Calculated properties

* Al2O3 on Al0.25Ga0.75N(0001), O atom (bonded to 3 Al at 1.81 to 1.97 Å; 3.2 Å into the amorphous Al2O3 from the interface at the N face (000-1) of Al0.25Ga0.75N) in a stack: HSE06 ΔSCF (remark: atoms' shifts narrowly missed their lab check; one small model of the interface; the glass has partly ordered) core-level O 1s binding-energy shift (relative to the mean line inside the amorphous Al2O3) -0.41 eV
* adsorbate-free Ir(111), O atom (bonded to N) of intact adsorbed NO, surface coverage 0.98 nm⁻²: r²SCAN ΔSCF on r²SCAN+rVV10 geometries (remark: not checked against measurements) core-level O 1s binding-energy shift (relative to O bonded to 2 H in gaseous H2O, after adding the adsorbate-free surface's work function) -3.89 eV, initial-state part of the O 1s shift (relative to O bonded to 2 H in gaseous H2O, after adding the adsorbate-free surface's work function) 2.24 eV, final-state (screening) part of the O 1s shift (relative to O bonded to 2 H in gaseous H2O, after adding the adsorbate-free surface's work function) -6.13 eV